ZrMo$_2$Si$_6$ (C222) by WC => ΔE$_f$ -0.53 eV atom⁻¹